Calculated properties

HSE12s run on monoclinic Mg8Pt4Pd2ZnAu (No. 10) finished: average DOS within approximately ±0.4 eV of the Fermi level = 0.297 states/eV per atom
r2SCAN+rVV10 run on rhombohedral BiScO3 (No. 161) finished: CBM effective mass = 0.68 m_e
r²SCAN run on orthorhombic Au2SnBi (No. 59) (remark: doubtful) finished: average DOS within approximately ±0.4 eV of the Fermi level = 0.360 states/eV per atom
vdW-DF3-opt1 run on monoclinic C5H2BrI2N (No. 14) finished: calculated band gap = 2.7 eV
HSE run on CaLaNi4As4 (P4/mmm) finished: single-crystal elastic constant C33 = 175.4 GPa, single-crystal elastic constant C44 = 58.62 GPa, VRH Poisson's ratio = 0.280, aggregate compressional wave velocity VP = 5.070 km s⁻¹, transverse sound velocity vt of the polycrystalline aggregate = 2.804 km s⁻¹, Debye temperature from elastic constants = 364.8 K
DFT-LDA run on trigonal Ga7AlTe2Se6 (No. 156), +2% [1-100] uniaxial strain, lateral dimensions fixed finished: calculated direct band gap = 0.461 eV
SevenNet-l3i5 (machine-learned potential) run on orthorhombic MgCoCuZn (No. 47) finished: formation energy = 0.0 eV per atom
HSE run on C12H20CoN2O12 (C2/m), at 2 GPa finished: calculated band gap = 2.8 eV